DFT results

formula; space group; system; method; result
MoGe; P4/nmm; -; PBEsol+DMFT; "largest long-lived d-shell local moment in the paramagnetic state 0.024 μ_B; largest instantaneous d-shell magnetic moment 1.738 μ_B; quasiparticle mass enhancement 1.091"
γ′-Ni3Ga; -; -; PBEsol+DMFT; "largest long-lived d-shell local moment in the paramagnetic state 0.166 μ_B; largest instantaneous d-shell magnetic moment 1.013 μ_B; quasiparticle mass enhancement 1.736"
B19 MoRh; Pmma; -; PBEsol+DMFT; "largest long-lived d-shell local moment in the paramagnetic state 0.114 μ_B; largest instantaneous d-shell magnetic moment 1.781 μ_B; quasiparticle mass enhancement 1.129"
Cr3Si-type Ti3Pt; -; -; PBEsol+DMFT; "largest long-lived d-shell local moment in the paramagnetic state 0.205 μ_B; largest instantaneous d-shell magnetic moment 1.641 μ_B; quasiparticle mass enhancement 1.208"
IrPtNi2Si2; P4mm; -; PBEsol+DMFT; "largest long-lived d-shell local moment in the paramagnetic state 0.043 μ_B; largest instantaneous d-shell magnetic moment 0.964 μ_B; quasiparticle mass enhancement 1.152"
VPt3; Fmmm; -; PBEsol+DMFT; "largest long-lived d-shell local moment in the paramagnetic state 0.640 μ_B; largest instantaneous d-shell magnetic moment 1.972 μ_B; quasiparticle mass enhancement 1.401"
V2Al3Zn3; C222; -; PBEsol+DMFT; "largest long-lived d-shell local moment in the paramagnetic state 1.157 μ_B; largest instantaneous d-shell magnetic moment 2.262 μ_B; quasiparticle mass enhancement 1.892"
V2TiS5Te; P3m1; -; PBEsol+DMFT; "largest long-lived d-shell local moment in the paramagnetic state 0.635 μ_B; largest instantaneous d-shell magnetic moment 1.909 μ_B; quasiparticle mass enhancement 1.587"
Sc2RuNi; P4/mmm; -; PBEsol+DMFT; "largest long-lived d-shell local moment in the paramagnetic state 0.030 μ_B; largest instantaneous d-shell magnetic moment 1.425 μ_B; quasiparticle mass enhancement 1.091"
MgCrBr6; R-3; -; PBEsol+DMFT; "largest long-lived d-shell local moment in the paramagnetic state 2.743 μ_B; largest instantaneous d-shell magnetic moment 3.081 μ_B"
Pd2InHf; P4/mmm; on the lattice of Pd2InAl; PBEsol+DMFT; "largest long-lived d-shell local moment in the paramagnetic state 0.017 μ_B; largest instantaneous d-shell magnetic moment 0.761 μ_B; quasiparticle mass enhancement 1.010"
NbCoNiAl; F-43m; [111] axis strained uniaxially by -1%; PBEsol+DMFT; "largest long-lived d-shell local moment in the paramagnetic state 0.462 μ_B; largest instantaneous d-shell magnetic moment 1.720 μ_B; quasiparticle mass enhancement 1.552"